First-principles data

Task: estimate the ωB97M(2)//PBE0-D3(BJ) result for the gas-phase reaction Hf(nBu)(NMe2)3 → HfH(NMe2)3 + C4H8 (C4H8: 1-butene) (remark: not checked against measurements).
Answer: ΔH(298 K) of reaction 113.0 kJ mol⁻¹

Task: estimate the r²SCAN+rVV10 result for the reaction HF(g) → HF(surface, split or whole) on hydroxylated β-Ga2O3(010) (5.8 terminal and 5.8 bridging OH/nm²) after adsorption of 0.7 HF/nm² (1.37 nm² supercell) (remark: not checked against measurements).
Answer: mean differential reaction energy over the range from zero to this coverage -1.52 eV

Q: What does HSE06 (partly with r²SCAN force constants) + T-matrix and Boltzmann transport give for a Fe_i center in periclase (MgO) (q = +1, 2S = 3, no scattering by free electrons or holes) (remark: the same calculation in r2SCAN missed its lab check on dopants that give free carriers; the defect's scattering is probably a little low; leaves out scattering by the defect's spin or reorientation; rough, as an atom is too loosely held to be harmonic)?
A: The defect concentration nd that lowers κL by 10% at 300 K is 1.3e+19 per cm³ and the defect concentration nd that lowers κL by 50% at 300 K is 1.4e+20 per cm³.

Q: What does transition-state theory on CCSD(T)//PBE0-D3(BJ) give for the gas-phase reaction SiH3(NCO) → SiH2 + HNCO (remark: not checked against measurements)?
A: The log10 of the first-order rate coefficient at the high-pressure limit, in s⁻¹, at 200 °C is -23.8, the log10 of the first-order rate coefficient at the high-pressure limit, in s⁻¹, at 300 °C is -17.2 and the log10 of the first-order rate coefficient at the high-pressure limit, in s⁻¹, at 400 °C is -12.6.

Q: What does rev-vdW-DF2//r²SCAN+rVV10 give for the reaction O-H* + WOCl4 → O-WOCl3* + HCl on a-Al2O3 slab with 7.2 surface OH per nm² (surface cell area 1.11 nm²) (remark: r2SCAN+rVV10 missed its lab check on barriers; a higher saddle may lie on the way; one patch of a glass that a learned potential made; other bonds change too; the slab has a lower form)?
A: The transition-state level, with the zero of energy at the separated reactants is -1.09 eV.

Q: What does transition-state theory on r²SCAN+rVV10 give for the reaction [C5H7O2]* + MoO2Cl2 → Cl* + [C5H7O2]MoO2Cl* at a full inhibitor layer of acetylacetone (enol) (bound by Hacac → C5H7O2* + ½ H2; 3.3 per nm²) on bare Mo(110) slab (surface cell area 1.54 nm², p = 10 Pa) (remark: not checked against measurements; an unconfirmed saddle; the adsorbed precursor is ionized, so this holds only at about one per cell; the product can fall back, so it assumes a further step that takes 1 s; with estimated vibrations)?
A: The log₁₀ of the net reaction rate per surface site (s⁻¹) at 250 °C, side reactions ignored is -10.9, the log₁₀ of the net reaction rate per surface site (s⁻¹) at 400 °C, side reactions ignored is -11.7 and the log₁₀ of the net reaction rate per surface site (s⁻¹) at 550 °C, side reactions ignored is -12.1.

Q: What does r²SCAN+rVV10 give for a free-standing (011) film of 8 cation layers cut from polar orthorhombic (Pca21) Hf0.5Zr0.5O2 (polar axis c, Hf and Zr in alternate planes, with 4 H2O taken up on each face and 1 × (H⁺ taken off on the positive face and H⁺ added on the negative face) per 37 Å² cell) (remark: not checked against measurements)?
A: The mean Bader charge of the cations in cation layer 7 from the face the polarization points toward is 2.68 e and the mean Bader charge of the cations in cation layer 8 from the face the polarization points toward is 2.66 e.

Task: estimate the rev-vdW-DF2 result for Al(CH2CHCH2)(N(CH3)2) adsorbed on Al/Ir-terminated IrAl(110).
Answer: net adsorbate charge (Bader partitioning of the electron density) 0.43 e, ΔΦ upon adsorption (1 adsorbate per 1.02 nm²) -1.18 eV and highest harmonic vibrational frequency of the adsorbate 3077 1/cm

Q: What does ωB97M-V/SMD//B3LYP-D4 give for OH⁻-mediated In–N bond scission in the InN model cluster In(OH)2(H2O)-NHIn(OH)2(H2O) in water (3 extra explicit H2O, [etchant] = 1 M, hydrolysis pathway) (remark: this method missed its lab check; the metal has fewer neighbors than in many solids, so may react far more easily than its film; the metal may hold too few waters; ωB97M-V's barriers on metals are below measured ones; forms with a further bridge, which can be much lower, were left out)?
A: The gas-phase electronic term ΔE‡_gas of the Gibbs energy of activation at 25 °C is 41.8 kJ mol⁻¹, the continuum solvation term of the activation Gibbs energy ΔG‡ at 25 °C is 20.7 kJ mol⁻¹, the ΔZPE term of the free-energy barrier ΔG‡ at 25 °C is -5.7 kJ mol⁻¹, the thermal enthalpy contribution to the Gibbs free energy of activation at 25 °C is -0.8 kJ mol⁻¹ and the entropic barrier −TΔS‡ at 25 °C is 0.6 kJ mol⁻¹.

Q: What does r²SCAN with spin–orbit coupling + Boltzmann transport with a constant relaxation time give for LaPtIn (P-62m) (r2SCAN structure) (remark: the same calculation in r2SCAN missed its lab check on Hall coefficients for a constant mean free path)?
A: The ordinary Hall coefficient R0 at 295 K in a weak field parallel to a (negative for electron-like carriers) is 5.59 ×10⁻¹⁰ m³/C, the ordinary weak-field Hall coefficient at 295 K with the field along the c axis (negative for electron-like carriers) is 12.4 ×10⁻¹⁰ m³/C and the directionally averaged low-field Hall coefficient R0 at T = 295 K is 7.88 ×10⁻¹⁰ m³/C.

Q: What does transition-state theory on r²SCAN+rVV10 give for the reaction C4H12NSi* + H2O → C4H13NSi + OH* at a full inhibitor layer of bis(dimethylamino)dimethylsilane (bound by SiMe2(NMe2)2 → SiC4H12N* + C2H6N*; 1.3 per nm²) on bare W(110) (1.48 nm² cell, gas at 10 Pa) (remark: this method missed its lab check on layers' densities and losses; the products lie above the transition state; with estimated vibrations)?
A: The log10 of the pre-exponential factor for the reaction from the adsorbed state in s⁻¹ at 250 °C is 12.6 and the log k (base 10, k in s⁻¹) for the surface reaction from the adsorbed state at 250 °C is 11.4.

Q: What does r²SCAN+rVV10 give for dicobalt hexacarbonyl tert-butylacetylene adsorbed on bare monoclinic HfO2(-111) (associative (non-dissociative) adsorption at 0.76 nm⁻²) (remark: not checked against measurements; at best metastable, as a reacted form is lower in r2SCAN+rVV10)?
A: The adsorption energy E_ads (negative = exothermic) is -1.96 eV.

Q: What does scalar-relativistic CCSD(T) give for an isolated neutral Zn–Os atom pair (lowest electronic state found, unrestricted calculation) (remark: unlike r2SCAN's)?
A: The N↑ − N↓ at 1.4 Å separation is 0.00.

Task: estimate the RPBE on rescaled r²SCAN geometries result for Nb (Im-3m, No. 229) (remark: not checked against measurements).
Answer: area-normalised bulk conductance in the ballistic limit ([1-1-1] direction, 300 K) 1.84 ×10¹⁵ S/m²

Task: estimate the scalar-relativistic LDA result for an isolated neutral Ti–Cs atom pair (energies in the center-of-mass system, collision at zero impact parameter, lowest state found) (remark: not checked against measurements).
Answer: closest-approach distance at 1000 eV 0.613 Å and closest-approach distance at 3000 eV 0.4311 Å

Task: estimate the ωB97M-V//ωB97X-D3(BJ) result for the gas-phase dissociative ionization e⁻ + Sn(GeH3)Cl3 → Sn(GeH3)Cl2 + Cl⁺ + 2 e⁻ (remark: not checked against measurements).
Answer: Eth (thermochemical, 0 K) 16.67 eV